Simulation summary

Task: estimate the r2SCAN result for hcp Fe.
Answer: ε′(633 nm) -4.1 and imaginary part of the relative permittivity at 633 nm 24